r²SCAN on r²SCAN+rVV10 geometries gives a surface O atom (bonded to H and Si, and to Hf of the adsorbate; donating an H bond to O; 1.3 Å below the adsorbate-free surface's top heavy atom) beside intact adsorbed Hf(OMe)4 on amorphous Si$_2$N$_2$O terminated with 1.7 NH$_2$, 3.4 OH and 3.4 NH per nm² (adsorbed at a surface density of 0.85 × 10¹⁴ per cm²) (remark: one small patch, and a learned potential made the glass; the surface is metastable, as it has a lower form) an initial-state Bader charge of O (no core hole) of -1.50 e and a final-state Bader charge of O, including the core-hole charge of -0.89 e.
DFT (r2SCAN) predicts that a vacancy of O next to a vacancy of O in α-quartz GeO2 [P3121] (charge 0) (remark: the vacancy's electrons may be shared out unevenly) has a q$_{Bader}$(O) for one atom 1.8 Å from the defect center of -1.25 e, a q$_{Bader}$(Ge) for one atom 1.9 Å from the defect center of 1.91 e, a q$_{Bader}$(Ge) for one atom 2.1 Å from the defect center of 1.89 e, a q$_{Bader}$(Ge) for one atom 2.2 Å from the defect center of 1.91 e, an average Bader charge of 2 O atoms 2.5 Å from the defect center of -1.26 e and a q$_{Bader}$(Ge) for one atom 3.0 Å from the defect center of 1.89 e.
r²SCAN on r²SCAN+rVV10 geometries predicts that an O atom (in HO2; bonded to O, and to C of the surface) of reacted O2 (turned into HO2 (with H from the slab, on C)) on 4H-SiC(000-1), with one H on each top C atom (coverage 1.02 per nm²) (remark: other products may be lower; less sure, as electrons probably drifted into a level that the hole pulls down) has a final-state Bader charge of O, including the core-hole charge of -0.37 e and an increase in the adsorbate's Bader electron population with the core hole (an overestimate of the charge transfer) of 0.61.
r²SCAN on r²SCAN+rVV10 geometries gives an O atom (in C4H10O2Sb; bonded to C and Sb; accepting an H bond from O) of the adsorbed product of the step O-H* + Sb(OEt)3 → O-Sb(OEt)2* + EtOH on α-cristobalite SiO$_2$(101) surface with 4.9 single silanol groups per nm² (adsorbed at a surface density of 0.61 × 10¹⁴ per cm²) (remark: the product may have lower forms; less sure, as electrons probably drifted into a level that the hole pulls down) a final-state Bader charge of O, including the core-hole charge of -0.71 e and an increase in the adsorbate's Bader electron population with the core hole (an overestimate of the charge transfer) of 0.14.